WC run on ReMgSr2O6 (Fm-3m, no. 225) finished: calculated energy gap = 0.00 eV
MACE-MPA-0 (machine-learned potential) run on CsNaH2O2 (Pm) (remark: doubtful: it relaxed to a cell whose proportions differ from the given one's by over 8%) finished: frequency of the lowest Γ-point optical mode (negative values denote imaginary frequencies) = 55.79 1/cm
MEAM (force field) run on Cu3Au-type Pt3Ti, (110)-plane biaxial strain: +1% finished: E_strain = 3.445 meV per atom, average of the two in-plane principal stresses (tension taken as positive) = 3.574 GPa
LDA run on Mn2Sr2O5 (P4/mmm, no. 123), relaxed from P4/mmm (remark: not the ground state; doubtful: it includes the strain energy of another functional's geometry) finished: ΔE relative to Pbam = 7.47 meV per atom